Simulation summary

When a free-standing (101) film of 8 cation layers cut from polar orthorhombic (Pca21) ZrO2 (polar axis c, with 2 H2O taken up on each face per 37 Å² cell) is calculated with PBEsol on r2SCAN+rVV10 geometries (remark: the same calculation in r2SCAN+rVV10 missed its lab check; includes the effect of the field from its faces' net charge; it may have no barrier to the lower form; only metastable), the energy change from the bare film (per H2O taken up, negative if favorable) is -1.624 eV.

When the gas-phase dissociative ionization e⁻ + SiH2(iBu) → SiH(iBu) + H⁺ + 2 e⁻ is calculated with PBE0-D3(BJ)//ωB97X-D3(BJ) (remark: not checked against measurements), the thermochemical threshold energy at 0 K is 16.58 eV.

We ran PBEsol on Si on B's site in cubic BAs (space group F-43m) (charge +1) and found that its on-site force constant of Si (in any direction) is 18.9 eV/Å².

We ran LAK on r2SCAN geometries on an O atom (neighbours Ga at 1.83 Å (which has 3 O), Ga at 2.01 Å (5 O), Ga at 2.01 Å (5 O); 2.84 Å from the defect) at an O vacancy (charge +1; the missing O was bonded to 1 Ga and 2 Zn; nearest metals Ga at 1.6 Å, Zn at 1.8 Å, Zn at 2.3 Å, Ga at 3.1 Å and Ga at 3.5 Å) in amorphous GaZnO_x (Ga/Zn = 1/1) (remark: not checked against measurements; a learned potential made the glass; this form is never the stable one in HSE06) and found that its isotropic ¹⁷O hyperfine coupling is -26.9 MHz, its principal ¹⁷O hyperfine value (smallest in size) is -17.0 MHz, its principal ¹⁷O hyperfine value (middle in size) is -17.5 MHz and its principal ¹⁷O hyperfine value (largest in size) is -46.3 MHz.

We ran PBEsol + Boltzmann transport on lanthanum osmium silicide (LaOs2Si2) (space group I4/mmm) (remark: the same calculation in r2SCAN missed its lab check) and found that its phonon-limited resistivity at 673 K (along a) is 57.8 μΩ cm, its phonon-limited resistivity at 673 K (along c) is 25.6 μΩ cm and its phonon-limited resistivity at 673 K (averaged over directions) is 40.7 μΩ cm.

We ran transition-state theory on rev-vdW-DF2//r2SCAN+rVV10 on the reaction NH3(g) → NH2* + H* (dissociative adsorption) at two bonded surface atoms (bare Si and bare Si) on H-terminated Si(110) except at the reaction site (1.25 nm² supercell) (remark: r2SCAN+rVV10 missed its lab check on barriers) and found that its log10 of the rate of crossing the barrier in s⁻¹ (from the gas at 1 Torr, per free site, 600 °C) is 4.6, its log10 of the rate of crossing the barrier in s⁻¹ (from the gas at 1 Torr, per free site, 800 °C) is 4.2, its log10 of the rate of crossing the barrier in s⁻¹ (from the gas at 1 Torr, per free site, 1000 °C) is 4.0, its log10 of the rate constant of crossing the barrier in s⁻¹ (from the adsorbed state, 400 °C) is 6.6, its log10 of the rate constant of crossing the barrier in s⁻¹ (from the adsorbed state, 600 °C) is 8.1 and its log10 of the rate constant of crossing the barrier in s⁻¹ (from the adsorbed state, 800 °C) is 9.0.

We ran r2SCAN+rVV10 on a 4-atom Mo cluster on bare C54-TiSi2(001) (energetically best mounded or standing shape) (remark: the thin slab distorts; the surface is metastable, as it has a lower form) and found that its shortest Mo-Mo distance within the cluster is 2.11 Å, its shortest distance to a surface Si atom is 2.39 Å, its net Bader charge on the cluster is -0.16 e, its net Hirshfeld spin moment on the cluster is 0.5 μB and its adhesion energy against the free cluster frozen in this shape (positive if bound) is 10.28 eV.

We ran transition-state theory on rev-vdW-DF2//r2SCAN+rVV10 on the reaction Zr(NMe2)4 → C8H23N4Zr* + H* (by C-H scission; Zr(NMe2)4 = tetrakis(dimethylamido)zirconium) at a full inhibitor layer of butanethiol (bound by BuSH → C4H9* + S* + ½ H2; 2.7 per nm²), less one molecule per cell, on clean (110) surface of tungsten (1.48 nm² periodic slab, gas held at 10 Pa) (remark: not checked against measurements; from a constrained structure, not a true saddle; other bonds change too; the top may be a constrained point on the way into the layer; with estimated vibrations) and found that its log10 of the reverse rate constant in s⁻¹ (250 °C) is 5.2 and its log10 of the reaction probability per collision (250 °C) is -3.5.

When an O atom (bonded to 2 Ga and 1 Zn; 2.87 Å from the defect) at interstitial H (charge +1; as a hydroxyl; nearest metals Zn at 2.4 Å, In at 2.6 Å, Ga at 2.6 Å, In at 2.7 Å and In at 2.8 Å) in non-crystalline In–Ga–Zn oxide with [In]:[Ga]:[Zn] = 10:1:1 is calculated with LAK on r2SCAN geometries (remark: such values missed their lab check; a learned potential made the glass), the quadrupole coupling C_Q of ¹⁷O is 4.13 MHz.

We ran ωB97M-V without VV10//ωB97X-D3(BJ) on gaseous B(NMe2)2 (name: bis(dimethylamido)boron) (remark: not checked against measurements) and found that its mean static electronic polarizability is 13.6 Å³.

When Sr on Si's site in 4H-SiC (space group P63mc) (4H polytype, quasi-cubic (k) Si site, charge -2, no free-carrier scattering, 1e20 defects/cm³, 300 K, relaxation-time approximation) is calculated with HSE06 (partly with r2SCAN force constants) + T-matrix and Boltzmann transport (remark: the same calculation in r2SCAN missed its lab check on dopants that give free carriers; the defect's scattering is probably a little low; may not be converged in the phonon mesh; from a small supercell, whose images affect the defect strongly), the phonon frequency (below which 50% of the heat is carried) is 3.9 THz and the phonon mean free path (below which 50% of the heat is carried) is 230 nm.

We ran rev-vdW-DF2 on *N(CH3)3 → *CH3N(CH2)CH3 + *H over Rh(111) (remark: this method missed its lab check) and found that its activation barrier from the adsorbed reactant is 0.70 eV and its energy of the transition state relative to the gas-phase reactant is -0.63 eV.